Computed values

Na3Y(BO3)2 (P212121); r²SCAN; r2SCAN full-QHA average linear CTE at 300 K 8.5 ppm/K; fraction of the positive contribution to thermal expansion canceled by modes with negative Grüneisen parameters at 300 K (r2SCAN) 26 %; r2SCAN linear CTE along the least expanding axis at 300 K -28.1 ppm/K
S₃Sr (P4̄2₁m, No. 113); r2SCAN, fully quasi-harmonic; r2SCAN full-QHA average linear CTE at 300 K 27.7 ppm/K
InNa₂Pd₃ (R3̄m, No. 166); r²SCAN; r2SCAN full-QHA average linear CTE at 300 K 17.5 ppm/K; fraction of the positive contribution to thermal expansion canceled by modes with negative Grüneisen parameters at 300 K (r2SCAN) 0.0 %; Young's modulus times the square of the r2SCAN mean linear thermal expansion coefficient at 300 K 22.5 J/(m³ K²)